Simulation summary

BaMg3(110) [#225], 16.5 Å thick layer
functional: DFT (r2SCAN)
surface energy: 0.53 J m⁻²

CaCuIn [#189]
functional: DFT (LDA)
remark: doubtful: it includes the strain energy of another functional's geometry
heat of formation: -0.34 eV/atom

ordered MoTe1.5Se0.5, atomically thin sheet
functional: sX-LDA
calculated VBM–CBM gap: 1.39 eV

MgPtNiAl(110) [#216], 12.8 Å thick layer
functional: hybrid DFT (HSE06)
calculated VBM–CBM gap: 0.00 eV